Simulation summary

## α-cristobalite SiO2(101) with 4.9 single silanols per nm², band of the Si-O stretch of OH bonded to Si (mixed with the bend of OH bonded to Si; motion of the slab's own bonds; 6 modes per cell) at the reacting site before the step Mo(CO)6 → Mo(CO)5* + CO, 1.6 nm² cell
rev-vdW-DF2 results
remark: not checked against measurements
I_IR per cell (E ⊥ surface): 400 km/mol